Calculated properties

According to r²SCAN, Ti substituting for W in HfTaW2Si2 [Fmm2] (12.5% Ti) has a density of states within about 0.4 eV of the Fermi energy of 0.615 states/eV per atom.
According to rev-vdW-DF2, Sn(Al) in MoSi2-type Au2Al (1 in 16) has a density of states within about 0.4 eV of the Fermi energy of 0.244 states/eV per atom.
At the AM05 level, neutral V(Sn) in Ni2SnSb [No. 187] (32-atom cell) shows a density of states within about 0.4 eV of the Fermi energy of 0.545 states/eV per atom.
According to r²SCAN, neutral V(Ag) in MgAgCu2 [No. 119] (32-atom cell) has a density of states within about 0.4 eV of the Fermi energy of 0.281 states/eV per atom.
According to BLYP, S(P) in SrRhPF [No. 129] (1 in 8) has a density of states within about 0.4 eV of the Fermi energy of 0.366 states/eV per atom.
According to r2SCAN+rVV10, Co(Cu) (next to 6 Al and 6 Cu) in Ag2Cu2Al3 [No. 160] (1 in 8) has a density of states within about 0.4 eV of the Fermi energy of 0.325 states/eV per atom.
According to HSE06, a neutral V-on-Cr antisite (next to 1 Cr and 7 V) in V13Cr3 [Amm2] (32-atom cell) has a density of states within about 0.4 eV of the Fermi energy of 1.068 states/eV per atom.
According to HSE06, Zn(Al) in Ru3CuAl4 [No. 123] (6.25% Zn) has a density of states within about 0.4 eV of the Fermi energy of 0.274 states/eV per atom.